Simulation summary

Crystal; Symmetry; System; Theory; Median optical excitation energy [eV]
CO; Pnma, orthorhombic; under 0.5 GPa pressure; mBJ; 11.62
CaBaNH; P63mc, hexagonal; -; PBEsol; 4.260
WZ GaAs; -; [0001], [1-100] shear strain component = +5.4%; v2-sregTM; 3.877
ordered Mg0.25Hg0.75S0.25Te0.75; Pmm2, orthorhombic; -; r2SCAN; 3.161
ordered In0.25Al0.75As0.75P0.25; Amm2, orthorhombic; -; PBEsol; 4.122
α-quartz SiO2; -; -; r2SCAN; 14.30
MgAg2F8; I422; -; PBEsol; 4.015
BiBaSe2F; P4/nmm, tetragonal; -; SCAN+rVV10; 1.741